Calculated properties

According to HSE06, a Sb substitutional on S (Sb_S) (site 2 of 3) in Bi3PS3 [P21/m, No. 11] (1 in 12) (remark: doubtful: the cells may differ in a second way, such as a distortion that only some of them made, so their differences needn't come from the stated change) has a theoretical largest spacing between adjacent energy levels near the Fermi level of 0.851 eV.
At the PBEsol level, a Ru substitutional on Co (Ru_Co) (14-fold site) in UCo5Si3 [P4/mmm, No. 123] (5% Ru) (remark: doubtful) shows a N(E) within ~0.4 eV of EF of 1.472 states/eV per atom, a spin polarization near the Fermi level of 24.74 %, a cell spin magnetic moment of 13.35 μB and a largest atomic spin magnetic moment of 1.357 μB.
According to r2SCAN, Cd substituting for Mn in BaMnNiP2 [I-4m2] (1 in 5) has a substitution energy E_sub of 1.69 eV.
At the BEEF-vdW level, a neutral Sb vacancy in In3As2Sb [P63mc] (36-atom cell, from the pure elements) (remark: doubtful: it includes the strain energy of another functional's geometry) shows an energy of formation of 1.09 eV.
At the PBEsol level, a Sb substitutional on Ca (Sb_Ca) in CaB4O7 [Pmn21, No. 31] (1 in 4) shows a substitution energy E_sub of 7.40 eV.
At the PBEsol+DMFT level, the (010) surface of FeCr2S4 [C2/m] (7.8 Å film) shows a largest screened d-shell local moment in the paramagnetic phase of 1.561 μB, a maximum instantaneous local moment of a d shell of 2.423 μB and an effective mass enhancement of 2.583.
At the optB88-vdW level, Au8MgIn15 [F-43m, No. 216] (remark: doubtful) shows a N(E) within ~0.4 eV of EF of 0.324 states/eV per atom.
At the SOGGA level, a (010) slab of NiPS [P21/c, No. 14] (10.9 Å film) shows a N(E) within ~0.2 eV of EF of 0.373 states/eV per atom.
According to SOGGA, Pb3CdTe4 [R-3m, No. 166] has a theoretical lowest direct band-gap energy E_dir of 0.701 eV.
According to N12, the (111) surface of CdO [Pm-3n] (5.4 Å film) has an E_vac − E_CBM of 4.23 eV.
According to PBEsol, an In substitutional on Ga (In_Ga) (site 4 of 4) in Ga4Al3N7 [Cm, No. 8] (1 in 8) has a substitution energy E_sub of 1.58 eV.
According to r²SCAN-L, a Ru substitutional on In (Ru_In) (11-fold site) in Ni2In3 [P-3m1, No. 164] (1 in 18) has a N(E) within ~0.4 eV of EF of 0.493 states/eV per atom.